Sc3Ti3Ru2Al4 in I4/mmm, tetragonal by DFT-PBEsol -> density of states within about 0.4 eV of the Fermi level 0.788 states/eV per atom, shear modulus (Hill average) 51.97 GPa, Young's modulus (Hill average) 136.2 GPa, highest zone-centre vibration of the computed cell 358.2 cm⁻¹, energy of mixing from Sc3RuAl2 and Ti3RuAl2 in the P4/mmm structure 19.52 meV/atom, Poisson's ratio (Hill average) 0.311
θ-MnN, -1.5% axial strain in the [110] direction by DFT-HSE06 -> density of states within about 0.4 eV of the Fermi level 0.203 states/eV per atom, largest spin moment on one atom 3.732 μB, energy relative to the unstrained cell 2.129 meV/atom, uniaxial stress, positive in tension -4.140 GPa [lab value: unstrained MnN (θ, tetragonally distorted rocksalt, I4/mmm): ordered moment 3.3 μB (for Mn, 298 K, neutron powder diffraction)]